DFT results

HSE06 ΔSCF on r2SCAN+rVV10 geometries run on bare α-Al2O3(0001), C atom (bonded to 2 H, and to O and Al of the surface) of intact adsorbed CH2, coverage 0.73 per nm² finished: C 1s core ionization energy (relative to the vacuum level of the surface with no adsorbate, calibrated using one experimental peak) = 289.80 eV
HSE06 ΔSCF on r2SCAN+rVV10 geometries run on α-cristobalite SiO2(101) surface with 2.4 OSi(CH3)3 and 2.4 OH groups per nm², C atom (in a molecule with no bond to the surface; bonded to 3 H and C) of intact adsorbed BuPO3H2, surface concentration Γ = 0.61 nm⁻² (remark: its lab check passed, but had no case like this; one of several forms of this termination) finished: C 1s core ionization energy (relative to the vacuum level of the surface with no adsorbate, calibrated using one experimental peak) = 290.10 eV
PBEsol ΔSCF on r2SCAN+rVV10 geometries run on amorphous HfO2 with a surface OH density of 6.7 nm⁻², C atom (in C6H16HfN2; bonded to 3 H and N; one of 2 alike) of the adsorbed product of the step O-H* + O-Hf(NEtMe)3* → (O)2Hf(NEtMe)2* + HNEtMe (earlier: Hf(NEtMe)4 binds at O-H and loses NEtMe as HNEtMe), surface concentration Γ = 0.84 nm⁻² (remark: its lab check passed, but had no case like this; one small patch, and a learned potential made the glass; the product may have lower forms) finished: C 1s core ionization energy (relative to the vacuum level of the surface with no adsorbate, calibrated using one experimental peak) = 289.82 eV
r2SCAN ΔSCF on r2SCAN+rVV10 geometries run on OH/NH-terminated β-Si3N4(0001) with 6.0 OH nm⁻² and 6.0 NH nm⁻², C atom (bonded to 3 H and Al; one of 2 alike) of intact adsorbed AlMe2Cl, surface concentration Γ = 0.67 nm⁻² (remark: its lab check passed, but had no case like this; the surface is metastable, as it has a lower form; a bond of the surface opens) finished: C 1s core ionization energy (relative to the vacuum level of the surface with no adsorbate, calibrated using one experimental peak) = 287.93 eV